BaLaMgRuO<sub>6</sub> in Pc; DFT (r2SCAN); magnetic moment 0.00 μ_B/atom
Cs2PdCl6 in Fm-3m; HSEsol; magnetic moment 0.00 μ_B/atom
Cs12Ag6F19 in P21/m; DFT (r2SCAN) (remark: the magnetic order is undecided); magnetic moment 0.03 μ_B/atom
CaEu<sub>4</sub>N<sub>3</sub> in R-3m; DFT (r2SCAN) (remark: the magnetic order is undecided); magnetic moment 3.58 μ_B/atom
SrI<sub>2</sub> in P2<sub>1</sub>/c; vdW-DF3-opt2; magnetic moment 0.00 μ_B/atom
SrCu<sub>2</sub>SnSe<sub>4</sub> in Ama2; DFT (r2SCAN); magnetic moment 0.00 μ_B/atom
MnPuF<sub>6</sub> in Fm-3m; r2SCAN+U; magnetic moment 1.12 μ_B/atom
NiTeO<sub>3</sub>·H<sub>2</sub>O in Pmn2<sub>1</sub>; r2SCAN+U; magnetic moment 0.00 μ_B/atom
Rb<sub>3</sub>BO<sub>3</sub> in P-62m; rev-vdW-DF2; magnetic moment 0.00 μ_B/atom
Mg<sub>3</sub>Ni<sub>5</sub>Ga<sub>2</sub>H<sub>3</sub> in Pmmm; DFT (r2SCAN); magnetic moment 0.00 μ_B/atom
Li<sub>12</sub>LaMg<sub>16</sub> in I-43m; DFT (r2SCAN); magnetic moment 0.00 μ_B/atom
Be<sub>3</sub>Mo<sub>4</sub>S<sub>11</sub> in P-6; r2SCAN+rVV10; magnetic moment 0.00 μ_B/atom
Ir<sub>2</sub>Os<sub>3</sub>ReO<sub>12</sub> in P2/m; DFT (PBEsol) (remark: the magnetic order is undecided); magnetic moment 0.06 μ_B/atom
CsIO<sub>4</sub> in I4<sub>1</sub>/amd; DFT (r2SCAN); magnetic moment 0.00 μ_B/atom
U<sub>4</sub>B<sub>3</sub>C<sub>5</sub> in Pmm2; DFT (r2SCAN) (remark: the magnetic order is undecided); magnetic moment 0.24 μ_B/atom
Zr2CoH5 in I4/m; DFT (r2SCAN); magnetic moment 0.17 μ_B/atom
MgTiV<sub>2</sub>N<sub>4</sub> in Pnnm; DFT (r2SCAN); magnetic moment 0.00 μ_B/atom
LaMgAuP<sub>2</sub> in P3m1; DFT (r2SCAN); magnetic moment 0.00 μ_B/atom
Hf4B2O in R-3m; DFT (r2SCAN); magnetic moment 0.00 μ_B/atom
SrCd3 in P63/mmc; DFT (r2SCAN); magnetic moment 0.00 μ_B/atom
La<sub>2</sub>MnO<sub>4</sub> in Cmce; r2SCAN+U; magnetic moment 0.00 μ_B/atom
NaBrF<sub>4</sub> in I4/mcm; DFT (r2SCAN); magnetic moment 0.00 μ_B/atom
CaLaH<sub>5</sub> in R3m; r2SCANh; magnetic moment 0.00 μ_B/atom
OsB<sub>5</sub> in P6/mmm; DFT (r2SCAN); magnetic moment 0.00 μ_B/atom
K<sub>2</sub>LiVO<sub>4</sub> in C2/m; DFT (PBE); magnetic moment 0.00 μ_B/atom
Rb<sub>2</sub>SeF<sub>6</sub> in Fm-3m; DFT (r2SCAN); magnetic moment 0.00 μ_B/atom
Li<sub>2</sub>CrO<sub>3</sub> in R3m; r2SCAN+U; magnetic moment 0.00 μ_B/atom
LuBeAlC<sub>2</sub> in P3m1; DFT (r2SCAN); magnetic moment 0.00 μ_B/atom
CsAuCl<sub>4</sub> in C2/c; r2SCAN+rVV10; magnetic moment 0.00 μ_B/atom
K<sub>3</sub>Pt<sub>5</sub>Ge in Imma; DFT (r2SCAN); magnetic moment 0.00 μ_B/atom
RuOI<sub>2</sub> in Immm; r2SCAN+rVV10; magnetic moment 0.00 μ_B/atom
MoPt2 in Immm; DFT (r2SCAN); magnetic moment 0.00 μ_B/atom